Task: estimate the r2SCAN+rVV10 result for electron self-trapping in TlSbP2S6 (space group #4).
Answer: trapping energy 0.40 eV, level below conduction band 1.17 eV, distortion energy 0.77 eV and hopping barrier 0.19 eV

Task: estimate the r2SCAN result for a small hole polaron in LuBi(BO3)2 (space group #148).
Answer: trapping energy 0.60 eV, level above valence band 1.51 eV and distortion energy 0.91 eV

Q: What does r2SCAN give for electron self-trapping in Cs3LiTi7O16 (space group #1)?
A: The trapping energy is 0.56 eV, the level below conduction band is 1.49 eV and the distortion energy is 0.93 eV.

Q: What does r2SCAN+rVV10 give for a self-trapped hole in Ga3AlSb4 (space group P-43m) (remark: no self-trapped carrier was found)?
A: The trapping energy is 0.00 eV.

Task: estimate the r2SCAN result for a small hole polaron in Sc4C3 (space group #220) (remark: no self-trapped carrier was found).
Answer: trapping energy 0.00 eV

Q: What does r2SCAN+rVV10 give for a small hole polaron in ordered Mg0.5Zn0.5Se (space group #115) (remark: no self-trapped carrier was found)?
A: The trapping energy is 0.00 eV.

Task: estimate the r2SCAN result for electron self-trapping in ordered CuAlSe0.5S1.5 (space group #5) (remark: no self-trapped carrier was found).
Answer: trapping energy 0.00 eV

Task: estimate the r2SCAN+rVV10 result for electron self-trapping in CsSbH2Cl8 (space group #2).
Answer: trapping energy 0.70 eV, level below conduction band 1.52 eV and distortion energy 0.82 eV

Q: What does r2SCAN give for electron self-trapping in BiMgVO5 (space group #14)?
A: The trapping energy is 0.79 eV, the level below conduction band is 1.77 eV, the distortion energy is 0.98 eV and the hopping barrier is 0.34 eV.

Task: estimate the r2SCAN result for a small hole polaron in Li4CaB10O16(OH)4 (space group #30).
Answer: trapping energy 1.27 eV, level above valence band 2.90 eV, distortion energy 1.63 eV and hopping barrier 0.62 eV

Q: What does r2SCAN+rVV10 give for a small hole polaron in Ca5Bi3F (space group #140) (remark: no self-trapped carrier was found)?
A: The trapping energy is 0.00 eV.

Task: estimate the r2SCAN result for a small hole polaron in zinc oxysulphate (Zn3O(SO4)2) (space group #11).
Answer: trapping energy 0.58 eV, level above valence band 2.06 eV and distortion energy 1.48 eV

Task: estimate the r2SCAN result for electron self-trapping in nordenskiöldine (CaSn(BO3)2).
Answer: trapping energy 0.70 eV, level below conduction band 2.44 eV, distortion energy 1.74 eV and hopping barrier 0.42 eV

Task: estimate the r2SCAN+rVV10 result for electron self-trapping in Zn3Te2Se (space group #9) (remark: no self-trapped carrier was found).
Answer: trapping energy 0.00 eV

Q: What does r2SCAN give for electron self-trapping in Zr3GeO8 (space group #121)?
A: The trapping energy is 0.50 eV, the level below conduction band is 1.30 eV, the distortion energy is 0.80 eV and the hopping barrier is 0.28 eV.

Q: What does r2SCAN+rVV10 give for a small hole polaron in alpha-plumbous oxide (space group #129) (remark: no self-trapped carrier was found)?
A: The trapping energy is 0.00 eV.

Task: estimate the r2SCAN result for electron self-trapping in tetragonal hafnium(IV) oxide.
Answer: trapping energy 0.34 eV, level below conduction band 1.47 eV, distortion energy 1.13 eV and hopping barrier 0.05 eV

Q: What does r2SCAN+rVV10 give for electron self-trapping in Mg2P2Se6 (space group #148)?
A: The trapping energy is 0.26 eV, the level below conduction band is 1.07 eV and the distortion energy is 0.81 eV.

Q: What does r2SCAN give for a self-trapped electron in Nb9O21(PO4) (space group I-4) (remark: By its imaginary polar vibration the perfect crystal would distort at 0 K, and these numbers are for the undistorted form)?
A: The trapping energy is 0.06 eV, the level below conduction band is 0.80 eV and the distortion energy is 0.74 eV.

Q: What does r2SCAN give for electron self-trapping in wurtzite boron monophosphide (space group #186) (remark: no self-trapped carrier was found)?
A: The trapping energy is 0.00 eV.

Task: estimate the r2SCAN result for a small hole polaron in barium hydroxide bromide (Ba(OH)Br) (space group #62).
Answer: trapping energy 1.10 eV, level above valence band 3.28 eV, distortion energy 2.18 eV and hopping barrier 0.23 eV

Task: estimate the r2SCAN result for electron self-trapping in KZn4P3 (space group #166) (remark: no self-trapped carrier was found).
Answer: trapping energy 0.00 eV

Q: What does r2SCAN give for electron self-trapping in Ba5Re3O15Cl (space group #185)?
A: The trapping energy is 0.84 eV, the level below conduction band is 1.72 eV, the distortion energy is 0.88 eV and the hopping barrier is 0.34 eV.

Task: estimate the r2SCAN result for a small hole polaron in quartz (silicon(IV) oxide) (space group #154).
Answer: trapping energy 0.68 eV, level above valence band 2.05 eV, distortion energy 1.37 eV and hopping barrier 0.08 eV